* Be₃WN₄ [P4̄3m, No. 215]: r2SCAN mass per unit volume 6.20 g/cm^3, E_compound − E_competing phases 21 meV atom⁻¹, atomization energy per atom 5.77 eV/atom
* CaLaPt [P4/mmm, No. 123]: the Boltzmann equation for a metal (on r2SCAN's electron-phonon coupling, with PBEsol's spin-orbit correction) electron mean free path at 300 K 8.7 nm, phonon-limited electrical resistivity at 300 K 28.02 μΩ-cm, 300 K resistivity of 8-nm-wide square nanowires from r2SCAN, corrected for spin-orbit interaction where applicable 36.3 μΩ-cm, τ_Drude (300 K, r2SCAN, SOC-corrected where applicable) 13.8 fs, resistivity along the most resistive direction divided by that along the least resistive (r²SCAN, any spin-orbit correction included) 2.89, electrical resistivity due to phonon scattering at 300 K in the direction of highest conductivity (r²SCAN plus any spin-orbit coupling correction) 21.91 μΩ-cm
* Ti₄CN₃ [Pm3̄m, No. 221]: phonons alone in r2SCAN, at 300 K conduction-electron mean free path at 300 K calculated with r2SCAN plus any correction for spin-orbit interaction 4.8 nm, phonon-limited electrical resistivity at 300 K 17.27 μΩ-cm
* AlSn₂Ge₂ [I4̄, No. 82], start: r²SCAN: G0W0@r2SCAN G0W0 electron lifetime at 2 eV 25.8 fs, inelastic mean free path (IMFP) of 2 eV electrons from G₀W₀ 14.0 nm, G0W0 hole lifetime at 2 eV 2.8 fs, inelastic scattering length of holes at 2 eV in the G0W0 approximation 1.3 nm, inelastic mean free path (IMFP) of 5 eV electrons from G₀W₀ 1.5 nm
* La₃TaO₇ [Pnma, No. 62]: r2SCAN net magnetic moment μ 0.00 Bohr magnetons per atom
* chalcopyrite cadmium silicon diarsenide [I4̄2d, No. 122]: r2SCAN enthalpy of formation -0.20 eV/atom [expt.: formation enthalpy = -74.5 kJ/mol]
* Ti₂Cu₂B₃ [Cmcm, No. 63]: r2SCAN, at 300 K with vibrations mean atomic volume at T = 300 K (r²SCAN, lattice vibrations included) 10.09 A^3/atom
* KNaLiP₇ [Pbca, No. 61], temperature: 300: Boltzmann equation in PET-MAD, on a structure that the potential relaxed and DFT didn't directionally averaged lattice contribution to the thermal conductivity at 300 K (MLFF + BTE) 0.34 W m⁻¹ K⁻¹, MLIP-BTE lattice thermal conductivity κ_L in the best-conducting direction at 300 K 0.44 W m⁻¹ K⁻¹, lattice thermal conductivity along the least conductive direction at 300 K (BTE, machine-learned potential) 0.18 W m⁻¹ K⁻¹, highest-to-lowest directional ratio of lattice thermal conductivity κ_l at 300 K obtained by solving the BTE with a machine learning potential (MLP) 2.46, κ_L,avg (300 K, isotopically pure, BTE, MLIP) 0.34 W m⁻¹ K⁻¹, mean frequency-normalised phonon linewidth at 300 K from MLIP-based Boltzmann transport 5.90 %